Calculated properties

Formula	Space group	System	Functional	Remark	me* [m₀]
bismuth tungstate	No. 64	-	GGA-PBE	doubtful	0.33
Cs2ClBr	P4mm	-1.5% biaxial strain in the (001) plane	GGA-PBEsol	-	0.33
bismuth oxyiodide	No. 62	-	PBE+D3(BJ)	-	0.46
wurtzite magnesium oxide	No. 186	-	TPSS	-	0.34
LaSb5O12	R-3m	-	GGA-PBEsol	-	1.29
LaYAl2O6	No. 123	-	TPSS	-	0.47
SrAl2ZrO6	I-42m	at 5 GPa	mBJ	-	1.35
ScSbSeTe2	No. 11	-	DFT-LDA	-	0.58
ordered Ge0.5Si0.5S2	No. 82	-	GGA-PBE	-	1.06
barium germanate	No. 155	-	PBE+D3	-	0.38
ordered Ba0.5Ca0.5TiO3	No. 123	-	RPBE	-	0.59
ordered Mg0.5Zn0.5Al2O4	No. 8	(001)-plane biaxial strain: -0.75%	GGA-PBE	-	0.35
ordered AlSb0.75As0.25	No. 215	-	r²SCAN	-	0.18
Ti3SiC4	P-43m	on the lattice of Sn3SiC4	GGA-PBEsol	-	0.59
cubic cesium lead bromide	-	(001)-plane biaxial strain: -0.75%	AM05	-	0.20
PbMgSe2	No. 156	-	TASK	-	0.52